- Cs2NiBr5 (I4mm): PET-OMat-S (machine-learned potential) B0 8 GPa
- ZrSn2Se6 (P-31m), sheet, 2 layers: HSE06+D3 valence band maximum below the vacuum level 6.70 eV